{"compound": "Ag2MoBr6", "system": "neutral silver-on-molybdenum antisite defect in a sheet, periodic cell with 36 atoms", "method": "r2SCAN", "work function [eV]": 6.4}
{"compound": "BaPdGe2", "space_group": "R-3m, #166", "system": "(11-20)-oriented surface, 8.6 Å thick film", "method": "r2SCAN+SOC", "work function [eV]": 3.2}
{"compound": "IrCo6Ni5", "space_group": "Immm, #71", "system": "(001)-oriented surface, 5.2 Å thick film", "method": "LDA", "work function [eV]": 4.6}
{"compound": "Mn5Al", "space_group": "Cmmm", "system": "(100) surface, 3.9 Å film", "method": "PBEsol", "remark": "doubtful", "work function [eV]": 5.0}
{"compound": "Mg3Y3Zn2Al", "system": "(10-10) film, about 13 Å thick (on the ordered crystal's own axes), with Gd for the outermost Y", "method": "r2SCAN", "remark": "doubtful: the cells may differ in a second way, such as a distortion that only some of them made, so their differences needn't come from the stated change", "work function [eV]": 3.6}
{"compound": "Pd4Au3", "space_group": "Immm", "system": "(010) surface, 9.9 Å film", "method": "BEEF-vdW", "work function [eV]": 5.4}
{"compound": "HfZrTiTe6", "space_group": "Cm", "system": "sheet, 1 layer", "method": "LDA", "work function [eV]": 5.0}
{"compound": "IrCo", "space_group": "I41/amd, #141", "system": "(001)-oriented surface, 9.3 Å thick film", "method": "PBEsol", "remark": "doubtful", "work function [eV]": 5.4}